DFT results

Task: estimate the rev-vdW-DF2 result for the band of the C-H stretch of CH3 bonded to C (mixed with the antisymmetric C-H stretch of CH2 bonded to C and Zn; one mode per cell) at the reacting site after the step Hf-O-H* + ZnEt2 → Hf-O-ZnEt* + C2H6 (earlier: HfCl4 binds at O-H and loses Cl as HCl, then H2O replaces the grafted group's Cl with OH, releasing HCl (three times)) on α-cristobalite SiO2(101) with 4.9 single silanols per nm² (1.6 nm² cell) (remark: the product may have lower forms).
Answer: mean bond distance of the stretching bonds 1.103 Å

Q: What does r²SCAN+rVV10 give for the band of the O-H stretch of OH bonded to Ga (one mode per cell) at the reacting site before the step O-Si(SiCl3)Cl2* + H2O → O-Si(SiCl3)Cl(OH)* + HCl (earlier: Si2Cl6 binds at O-H and loses Cl as HCl; SiCl3 = trichlorosilyl) on amorphous InGaZnO$_4$ with 6.9 OH/nm² (cell covering 1.2 square nanometres) (remark: one small patch, and a learned potential made the glass)?
A: The mean bond distance of the stretching bonds is 0.963 Å and the Cartesian interatomic force constant along the bond is 49.6 eV/Å².

Q: What does rev-vdW-DF2 give for the band of the antisymmetric Si-N stretch of NH bonded to two Si (mixed with the bend of NH bonded to two Si; 9 modes per cell) on β-Si3N4(0001) with 6.0 Cl and 6.0 NH per nm² (cell covering 1.5 square nanometres)?
A: The mean bond distance of the stretching bonds is 1.700 Å.

Q: What does r²SCAN+rVV10 give for the band of the antisymmetric N-C stretch of CH3 bonded to N (mixed with the rock of CH3 bonded to N; the higher in wavenumber of 2 such; 4 modes per cell) at the reacting site after the step Ta(NMe2)5 → Ta(NMe2)4* + NMe2* on clean Ru(0001) surface (cell covering 1.0 square nanometres) (remark: the product may have lower forms)?
A: The mean bond distance of the stretching bonds is 1.454 Å, the Cartesian interatomic force constant along the bond is 19.1 eV/Å² and the fraction of the band's vibrational character from the assigned motion is 63 %.